Calculations on (cyclopentadienyl)tris(dimethylamido)hafnium adsorbed on a full inhibitor layer of 1,2,4-triazole (bound by triazole + OH* → C2H2N3* + H2O; 4.2 per nm²), less one molecule per cell, on amorphous HfO2 with 6.7 OH per nm² (1.19 nm² cell) with transition-state theory on ωB97M-V//r2SCAN+rVV10 (remark: not checked against measurements; one patch of a glass that a learned potential made; with estimated vibrations) yield a molecular desorption activation energy from the local Arrhenius slope at 250 °C of 0.98 eV, a common logarithm of k_des in s⁻¹ for the molecularly adsorbed species leaving intact at 150 °C of 7.4, a common logarithm of k_des in s⁻¹ for the molecularly adsorbed species leaving intact at 250 °C of 9.6 and a common logarithm of k_des in s⁻¹ for the molecularly adsorbed species leaving intact at 350 °C of 11.1.